Simulation summary

crystal & space group & case & functional & remark & result \\
\hline
Ag$_{2}$GeSTe$_{2}$ & Cm, No. 8 & Ag-site Zn, 1 in 12 & HSE06 & - & computed widest DOS gap near the Fermi level E$_{F}$ 0.302 eV; computed highest occupied to lowest unoccupied eigenvalue gap 0.000 eV \\
RbAg$_{2}$FeV$_{2}$O$_{8}$ & P$\bar{3}$, No. 147 & neutral Fe interstitial, 42-atom cell & r2SCAN & not the ground state & maximum host-atom displacement 0.900 angstrom \\
ordered Mg$_{0.25}$Hg$_{0.75}$S & P$\bar{4}$3m, No. 215 & S-site Cl, 1 in 32 & HSE06 & - & substitution energy 0.0 eV \\
VCr$_{3}$ & P4/mmm, No. 123 & neutral O at an interstitial site, 32-atom cell, V-rich & PBEsol & - & formation energy E$_{f}$ -1.1 eV \\
(10$\bar{1}$0) MgYRh surface & P$\bar{6}$2m, No. 189 & 12.5 Å film & r2SCAN & - & surface formation energy 1.2 J m⁻² \\
BaHfAsPO$_{8}$ & Cm, No. 8 & - & LAK & doubtful: it includes the strain energy of another functional's geometry & energy relative to the composition-weighted average of BaHfP$_{2}$O$_{8}$ and BaHfAs$_{2}$O$_{8}$ in their C2/m forms 4.739 meV atom⁻¹ \\
La4InGa3 & R-3m & (11-20) surface, 5.3 Å film & HSE06 & doubtful: it includes the strain energy of another functional's geometry & surface formation energy 0.8 J m⁻² \\
V$_{13}$Pd$_{3}$ & Amm2, No. 38 & neutral vanadium vacancy (site 2 of 7), 32-atom cell, V-rich & HSE06 & doubtful: it includes the strain energy of another functional's geometry & formation energy E$_{f}$ 2.3 eV \\
Sr$_{3}$Sc$_{4}$O$_{9}$ & R3, No. 146 & Sc-site Pb (site 2 of 4), 1 in 8 & PBEsol & doubtful & substitution energy 7.2 eV \\
RbAgSiF$_{6}$ & P312, No. 149 & neutral Si interstitial, 27-atom cell & PBEsol & - & computed highest occupied to lowest unoccupied eigenvalue gap 0.813 eV \\
Li$_{2}$HgSiSe$_{4}$ & I$\bar{4}$2m, No. 121 & neutral Li vacancy, 32-atom cell & HSE06 & doubtful & net spin magnetization integrated over the cell 0.000 μB; largest single-site spin moment (m$_{max}$) 0.000 μB \\
W$_{5}$Si$_{3}$ & C2/c, No. 15 & W-site Re (6-fold site), 1 in 20 & PBEsol & - & electronic density of states near the Fermi level (within about 0.4 eV) 0.610 states/eV per atom \\
Ti2ZrMoSe6S2 & C2 & - & PBEsol+DMFT & - & highest long-lived on-site d-electron moment in the paramagnetic (PM) phase 1.180 μB; largest instantaneous d-shell magnetic moment 2.089 μB \\
LaAuO$_{3}$ & P2$_{1}$/m, No. 11 & - & SevenNet-l3i5 (machine-learned potential) & - & lowest ω$_{opt}$(Γ) (< 0 if imaginary) 88.27 cm^-1 \\
HfZr$_{2}$S$_{4}$Se$_{2}$ & P$\bar{3}$m1, No. 164 & neutral Se on the S site (next to 3 Zr), 36-atom cell & r2SCAN+D3(BJ) & - & computed widest DOS gap near the Fermi level E$_{F}$ 0.768 eV; computed highest occupied to lowest unoccupied eigenvalue gap 0.768 eV \\
Hf$_{3}$VS$_{2}$Se$_{6}$ & Cm, No. 8 & - & rVV10 & - & computed bandgap energy 0.0 eV \\
GaAl$_{5}$N$_{6}$ & P3m1, No. 156 & neutral N vacancy (site 4 of 6), 48-atom cell & r2SCAN+D4 & doubtful & computed widest DOS gap near the Fermi level E$_{F}$ 2.820 eV \\
Ca$_{2}$AgGa$_{3}$Ge$_{4}$ & C222, No. 21 & - & r2SCAN & - & electronic density of states near the Fermi level (within about 0.4 eV) 0.273 states/eV per atom \\
Sc$_{3}$Zr$_{3}$FeBi$_{2}$ & P$\bar{6}$2m, No. 189 & - & HSE12s+SOC & doubtful: the cells may differ in a second way, such as a distortion that only some of them made, so their differences needn't come from the stated change & electronic density of states near the Fermi level (within about 0.4 eV) 0.771 states/eV per atom \\
La$_{2}$MnRh$_{4}$Ge$_{3}$ & P$\bar{4}$m2, No. 115 & neutral C at an interstitial site, 30-atom cell & HSE06 & not the ground state & electronic density of states near the Fermi level (within about 0.4 eV) 0.429 states/eV per atom; near-E$_{F}$ spin polarization 5.93 %; net spin magnetization integrated over the cell 10.96 μB; largest single-site spin moment (m$_{max}$) 4.228 μB \\
(110) AgCu$_{5}$ surface & Amm2, No. 38 & 5.5 Å film & PBEsol & - & work function Φ 4.6 eV \\
W$_{3}$VS$_{7}$Se & Pm, No. 6 & - & rVV10 & - & electronic density of states near the Fermi level (within about 0.4 eV) 0.325 states/eV per atom \\
In7P5Sb2 & R3m & neutral P vacancy (site 4 of 5), 42-atom cell, from the pure elements & LDA & doubtful: it includes the strain energy of another functional's geometry & formation energy E$_{f}$ 2.4 eV \\
Au$_{8}$Sn & I4/mmm, No. 139 & - & PET-OMAD-S (machine-learned potential) & - & formation energy from the elements 0.0 eV per atom \\